First-principles data

compound & space group & theory & net magnetic moment μ [μB/atom] \\
\hline
Ca2Sn & Pnma & PBE & 0.00 \\
AgAu$_2$I$_6$In & I-4 & PBE & 0.00 \\
CuS$_3$ScSr & Cmcm & vdW-DF3-opt2 & 0.00 \\
KRh$_2$Sb$_2$ & I4/mmm & r²SCAN & 0.00 \\
Zr3PbH & Pm-3m & r²SCAN & 0.15 \\
FeMoF6 & R-3 & r²SCAN & 0.25 \\
AlNaS$_2$ & P4$_1$2$_1$2 & r²SCAN & 0.00 \\
VW$_8$Zr & R-3m & PBE & 0.00 \\
fluorite silicon(IV) oxide & - & PBE & 0.00 \\
Ba3PtI4 & P63/m & r2SCAN+rVV10 & 0.00 \\
HgMo$_3$Te$_3$ & P6$_3$/m & r²SCAN & 0.04 \\
LaOs$_2$Si$_2$ & I4/mmm & r²SCAN & 0.00 \\
Au$_6$Cs$_2$LiSc & Fm-3m & r2SCAN+rVV10 & 0.00 \\
Ag2GeS3 & Cmc21 & HSEsol & 0.00 \\
MoBO3 & R-3c & r2SCAN+U & 0.00 \\
CsF$_{36}$Na$_{11}$Th$_6$ & R3 & r²SCAN & 0.00 \\